Simulation summary

Task: estimate the DFT-PBEsol result for the (11-20) surface of CoNiCu (P3m1) (6.2 Å film).
Answer: electronic DOS in a window of about ±0.2 eV centered on the Fermi energy 1.136 states/eV per atom, spin polarisation in the vicinity of the Fermi level -69.81 % and largest local magnetic moment (spin contribution) 1.910 μB

Task: estimate the DFT-PBEsol result for an atomically thin sheet of Sb2S3.
Answer: electron affinity 4.76 eV

Task: estimate the PET-MAD-S 1.6 (machine-learned potential) result for the (10-10) facet of TaNb2C3 (P-3m1) (5.5 Å film).
Answer: E_surf 3.47 J m⁻²

Task: estimate the HSE06@PBE result for a (010) film of GaAl2N3 (about 14 Å thick ({110} on the underlying cubic axes)).
Answer: electron affinity 2.94 eV

Task: estimate the LDA+SOC result for a (0001) film of MgAl2 (about 7 Å thick ({111} on the underlying cubic axes)).
Answer: calculated Eg 0.00 eV

Task: estimate the DFT-r2SCAN result for a neutral vacant Y site (Vac_Y) in YAgMg (P31m) (27-atom cell, from the pure elements).
Answer: formation energy E_f 0.62 eV

Q: What does DFT-PBE give for a neutral vacant Pb site (Vac_Pb) in KPb2 (Fd-3m) (24-atom cell)?
A: The mean outward relaxation of the nearest neighbours around the defect is 0.004 Å and the max. displacement of host atoms is 0.048 Å.

Q: What does DFT-PBE give for WC-type MoC?
A: The electronic DOS in a window of about ±0.4 eV centered on the Fermi energy is 0.228 states/eV per atom.

Q: What does DFT-PBEsol give for the (10-10) surface of CsTaTe3 (P63/mmc) (13.8 Å film)?
A: The E_surf is 0.11 J m⁻².

Task: estimate the PET-MAD-S 1.6 (machine-learned potential) result for the (10-10) facet of MgAg (R-3m) (4.3 Å film).
Answer: E_surf 0.87 J m⁻²

Q: What does WC give for a (10-10)-oriented film of AgTiGe (about 12 Å thick (on the ordered crystal's own axes), with Pd for the outermost Ag)?
A: The electronic DOS in a window of about ±0.2 eV centered on the Fermi energy is 0.732 states/eV per atom, the spin polarisation in the vicinity of the Fermi level is 8.14 % and the largest local magnetic moment (spin contribution) is 0.912 μB.

Q: What does DFT (LDA) give for the (100) surface of ZrTa2 (I4/mmm) (8.4 Å film)?
A: The electronic DOS in a window of about ±0.2 eV centered on the Fermi energy is 1.359 states/eV per atom.

Q: What does DFT-PBEsol give for Mg3ZnO4 (Pmm2) (under +0.75% of biaxial strain in the (010) plane ({0001} on the underlying hexagonal axes))?
A: The lattice parameter along the a axis is 3.518 Å, the unit-cell parameter b is 4.208 Å and the c-axis lattice parameter is 6.070 Å.

Q: What does DFT-PBEsol give for the (10-10) surface of NbSiC2 (P63mc) (8.3 Å film)?
A: The E_vac − EF is 4.77 eV.

Task: estimate the PET-OMAD-S (machine-learned potential) result for Al3In3P5As (P1).
Answer: bulk elastic modulus 71 GPa

Q: What does DFT-PBEsol give for a Nb substitutional on Ti (Nb_Ti) in TiTaC2 (P4/mmm) (1 in 8)?
A: The substitutional energy is 0.72 eV.